{"compound": "tetragonal GaO7Sr3W", "space_group": "#107", "method": "r2SCAN+U with the gap of HSE06, with independent particles", "k_film(248 nm)": 0.81, "film refractive index at 248 nm": 2.43}
{"compound": "orthorhombic In2PbTe4", "space_group": "#66", "method": "r2SCAN+rVV10", "calculated band gap [eV]": 1.02}
{"compound": "monoclinic Co3CsO6", "space_group": "#12", "method": "r2SCAN meta-GGA", "maximum atomic magnetic moment μ_max [Bohr magnetons]": 0.89, "volume magnetization μ0M [T]": 0.00, "min(E_non-FM) − EFM [meV per magnetic atom]": -30}
{"compound": "hexagonal C3SiZr4", "space_group": "#194", "system": "compare: mixture", "method": "LDA against the same mixture relaxed again", "ΔE_LDA vs. competing-phase mixture [meV/atom]": 44}
{"compound": "trigonal BaSi2", "space_group": "#164", "method": "PBEsol with the coupling to phonons", "linear specific heat coefficient [mJ/(mol K²)]": 3.39}
{"compound": "orthorhombic AgClHgTe", "space_group": "#55", "method": "HSE06 hybrid DFT", "calculated band gap [eV]": 1.65}
{"compound": "cubic Co7Fe9", "space_group": "#221", "method": "r2SCAN meta-GGA", "ratio of the second-largest to the largest principal plasma energy": 1, "integrated solar absorptance A_sol of an optically flat surface [%]": 38, "daylight transmittance at a film thickness of 10 nm [%]": 24, "quasi-static Q_LSPR (−ε1/ε2) at 633 nm": 0.04, "reflectance at 633 nm [%]": 54, "ΔR between polarizations at 633 nm [points]": 0}
{"compound": "hexagonal CuDySn", "space_group": "#186", "method": "r2SCAN meta-GGA", "width of the photon-energy range with indefinite permittivity [eV]": 0.08, "C* value in CIELAB colour space": 8, "L* value": 80, "a* (CIE 1976 L*a*b*)": -1, "color coordinate b*": 8, "minimum principal-axis plasma energy ħω_p,min [eV]": 1.34}
{"compound": "tetragonal In2SbSe", "space_group": "#123", "method": "r2SCAN meta-GGA", "ρ [g/cm³]": 6.74, "E_compound − E_competing phases [meV/atom]": 109, "E_coh per atom [eV/atom]": 2.82, "D(EF) [per eV per atom]": 0.30}
{"compound": "orthorhombic O4SnTi", "space_group": "#35", "method": "HSE06 hybrid DFT", "highest principal lattice thermal conductivity at 300 K from the Peierls–Boltzmann equation with the HSE06 hybrid functional [W/(m·K)]": 16.71}
{"compound": "HfTi4Te10", "space_group": "P-3m1", "method": "r2SCAN+rVV10", "ratio of the second-largest to the largest principal plasma energy": 1, "integrated solar absorptance A_sol of an optically flat surface [%]": 56, "daylight transmittance at a film thickness of 10 nm [%]": 46, "quasi-static Q_LSPR (−ε1/ε2) at 633 nm": 0.00, "reflectance at 633 nm [%]": 37, "ΔR between polarizations at 633 nm [points]": 7}
{"compound": "orthorhombic HfPd5", "space_group": "#65", "method": "r2SCAN meta-GGA", "minimum over directions of the r2SCAN phonon-limited resistivity ρ at 300 K [μΩ·cm]": 5.71}
{"compound": "cubic Pd3S4Y", "space_group": "#223", "method": "r2SCAN meta-GGA", "r2SCAN logarithmically averaged phonon energy ħω_log [meV]": 13.2, "clean-limit London penetration depth (r2SCAN) [nm]": 98, "intrinsic coherence length ξ0 from r²SCAN [nm]": 105, "superconducting gap variation over the Fermi surface (r2SCAN) [%]": 39, "r2SCAN-calculated λ × mean-squared phonon energy [meV²]": 242}
{"compound": "Li3Cd2In3", "space_group": "Immm", "method": "r2SCAN+rVV10", "bulk modulus [GPa]": 43}
{"compound": "trigonal CrHgO6Te", "space_group": "#149", "method": "HSE06 hybrid DFT", "calculated band gap [eV]": 2.06}
{"compound": "trigonal AlCo2Si2", "space_group": "#164", "method": "r2SCAN meta-GGA", "calculated band gap [eV]": 0.00}